Calculations on tau-MnAl (P4/mmm) (double counting: fixed, bands: r2scan, kelvin: 600, wavelength: 5000) with r²SCAN+DMFT at 600 K with a fixed double counting, paramagnetic, from the conductivity under 0.5 eV yield a plasma energy from the DMFT conductivity integrated up to 0.5 eV of 3.83 eV.
Calculations on DyFeB4 (P4/mmm, tetragonal) with r²SCAN+DMFT at 600 K with a fixed double counting, paramagnetic, from the conductivity under 0.5 eV yield a plasma energy from the DMFT conductivity integrated up to 0.5 eV of 3.26 eV.